DFT results

compound & symmetry & system & theory & adsorption energy of CO predicted by a machine-learned interatomic potential on its own optimized structure, with no DFT optimization [eV] \\
\hline
niobium digermanide & P6222, hexagonal & (0001) surface & learned potential, on a structure that it relaxed and DFT didn't & -1.34 \\
Cu2TaPdTe4 (copper tantalum palladium telluride) & P-42m, tetragonal & (001) surface & learned potential, on a structure that it relaxed and DFT didn't & -1.23 \\
Heusler Cu2TiIn & Fm-3m, cubic & (110) surface & learned potential, on a structure that it relaxed and DFT didn't & -1.71 \\
Sc-Ru-Rh-Al compound Sc2Ru3RhAl4 & Amm2, orthorhombic & (001) surface & learned potential, on a structure that it relaxed and DFT didn't & -0.46 \\
Na2HfTe3 (sodium hafnium telluride) & C2/m, monoclinic & (131) surface, slab: large & learned potential, on a structure that it relaxed and DFT didn't & -0.65 \\
Pd-Pt-Al compound Pd2PtAl6 & P-3m1, trigonal & (0001) surface & learned potential, on a structure that it relaxed and DFT didn't & -0.42 \\
Rh-Au-Pb compound RhAuPb2 & P-3m1, trigonal & (10-10) surface & learned potential, on a structure that it relaxed and DFT didn't & -1.11 \\
BaMnO2 (barium manganese oxide) & P3121, trigonal & (01-12) surface, slab: large & learned potential, on a structure that it relaxed and DFT didn't & -1.00 \\